First-principles data

Mg2CdZnS4 (Pmn21)
functional: DFT-r2SCAN
modulus of rigidity (G): 22 GPa
modulus of elasticity in tension: 60 GPa

MoOF4 (P21/c)
functional: r²SCAN+rVV10
ρ: 3.71 g/cm³
energy above the lowest-energy combination of other phases: -36 meV/atom
atomisation energy per atom: 4.70 eV per atom

SrN$_2$ (I4/mmm, tetragonal)
functional: r²SCAN+rVV10
modulus of rigidity (G): 40 GPa
modulus of elasticity in tension: 102 GPa

TaKAs$_2$ (R$\bar{3}$m, rhombohedral)
functional: DFT-r2SCAN
ρ: 6.50 g/cm³
energy above the lowest-energy combination of other phases: 85 meV/atom
atomisation energy per atom: 4.17 eV per atom
electronic density of states at the Fermi level N(E$_F$): 0.26 per eV per atom

AlOs$_2$Re$_2$V$_3$ (I4/mmm, tetragonal), (001) surface plane
functional: DFT-r2SCAN
surface formation energy: 3.2 J m⁻²

LiCaYMg3N4 (Pc)
functional: DFT-r2SCAN
ρ: 3.50 g/cm³
atomisation energy per atom: 4.29 eV per atom

Ag3NbS4 (P-43m), (100) surface
functional: DFT-r2SCAN
surface formation energy: 0.3 J m⁻²

AlInSb$_2$ (I$\bar{4}$2d, tetragonal)
functional: DFT-HSE06
mean atomic volume: 32 Å³ per atom